Simulation summary

r²SCAN+rVV10 predicts that AlPO4 in P42/m has a bulk modulus of 43 GPa. Experiment gives AlPO4 (berlinite, P3121) a bulk modulus of 29.3 GPa (single crystal, 298 K, adiabatic).
r²SCAN+U predicts that spinel Fe2O4Zn has a bulk modulus of 184 GPa. Experiment gives it a bulk modulus of 180 GPa (spinel, powder, 298 K, isothermal, 2nd-order Birch-Murnaghan fit, K'=4 fixed, high-pressure X-ray diffraction).
DFT (PBEsol) predicts that C32FeHf25Zr6 in Pm-3m has a bulk modulus of 245 GPa.
DFT (r2SCAN) gives alpha-B a bulk modulus of 215 GPa. Experiment gives B (β-rhombohedral (B106), R-3m) a bulk modulus of 184 GPa.
DFT (r2SCAN) predicts that As2NbTi in P21/m has a bulk modulus of 132 GPa.
DFT (PBEsol) gives CoPd14ScTi4 in P4/mmm a bulk modulus of 199 GPa.
DFT (r2SCAN) gives LiMn2Pt2Rh in P4/mmm a bulk modulus of 125 GPa.
DFT (r2SCAN) gives As3Fe4Li3P in P4mm a bulk modulus of 48 GPa.
r²SCAN+U predicts that TaWO5 in Pba2 has a bulk modulus of 197 GPa.
r²SCAN+U gives OTi in P-62m a bulk modulus of 191 GPa.
r²SCAN+rVV10 gives SbAs in Pmna a bulk modulus of 25 GPa.
DFT (r2SCAN) gives CoFePt2 in P4/mmm a bulk modulus of 224 GPa.